DFT results

crystal	symmetry	case	method	result
TaMo3S4Se4	P3m1	-	rVV10+SOC	density of states N(E) averaged over approximately EF ± 0.4 eV 0.221 states/eV per atom
Pd8TeS	P-4	-	DFT (r2SCAN)	density of states N(E) averaged over approximately EF ± 0.4 eV 0.508 states/eV per atom; frequency of the highest optical mode at Γ in the computed cell 267.6 cm⁻¹; mixing energy relative to Pd4S and Pd4Te in the P-421c structure 2.637 meV atom⁻¹
Sr8PtAu	C2/m, monoclinic	-	DFT (LDA)	density of states N(E) averaged over approximately EF ± 0.4 eV 0.906 states/eV per atom
Co4Ag	Immm, orthorhombic	-	DFT (PBEsol)	density of states N(E) averaged over approximately EF ± 0.4 eV 1.038 states/eV per atom; spin polarisation near the Fermi level -66.23 %; frequency of the highest optical mode at Γ in the computed cell 288.7 cm⁻¹; highest spin magnetic moment among all atomic sites 1.701 μB
LuScTi4Co6	I4/mmm	at 7.5 GPa	PBEsol+SOC	density of states N(E) averaged over approximately EF ± 0.4 eV 0.947 states/eV per atom; highest spin magnetic moment among all atomic sites 0.571 μB; max. abs. orbital moment on a single atom 0.028 μB
Ti3NiPd2Ge3	Amm2, orthorhombic	-	DFT (PBEsol)	density of states N(E) averaged over approximately EF ± 0.4 eV 0.660 states/eV per atom; Hill shear modulus 76.09 GPa; E_Hill 198.7 GPa; frequency of the highest optical mode at Γ in the computed cell 286.5 cm⁻¹; mixing energy relative to TiPdGe and TiNiGe in the P-62m structure 2.221 meV atom⁻¹; νH 0.306
Ag10InSn	C2/m	+3% biaxial strain in the (001) plane, other dimensions held	DFT (LDA)	density of states N(E) averaged over approximately EF ± 0.4 eV 0.281 states/eV per atom
AlB2-type titanium diboride	P6/mmm, hexagonal	-	DFT (PBEsol)	density of states N(E) averaged over approximately EF ± 0.4 eV 0.138 states/eV per atom; ħω_p (directional average) 3.587 eV; basal-plane Drude plasma energy ħω_p 3.694 eV; ρ × λ (directional average) 22.94 10⁻¹⁶ Ω m²; ab-plane ρ × λ 21.07 10⁻¹⁶ Ω m²; ρ0λ along c 27.89 10⁻¹⁶ Ω m²
OI2	I41/amd	-	rVV10	density of states N(E) averaged over approximately EF ± 0.4 eV 0.772 states/eV per atom
La6Ti3O2	I4/mmm	-	DFT (r2SCAN)	density of states N(E) averaged over approximately EF ± 0.4 eV 1.071 states/eV per atom
Nb6Pt3CuNi2	C2/m, monoclinic	at 5 GPa	r²SCAN+SOC	density of states N(E) averaged over approximately EF ± 0.4 eV 0.631 states/eV per atom
Nb2CuRh	C2/m, monoclinic	-	optB88-vdW	density of states N(E) averaged over approximately EF ± 0.4 eV 0.794 states/eV per atom